DFT results

In₇GaSe₅S₃ (P3m1), under 4.5 GPa | rVV10 (remark: doubtful: the gap is so narrow that the bands may be inverted) | m_e* 0.07 mₑ
InGaSTe (Ima2) | MGGAC | m_e* 0.35 mₑ
cinnabar (HgS), under +3% shear between [11̄00] and [112̄0] | rev-vdW-DF2 | m_e* 0.76 mₑ [measured: unstrained HgS (β, F-43m): electron mass 0.028 m_e]
Mg₄STe₃ (P3m1) | PBEsol | m_e* 0.22 mₑ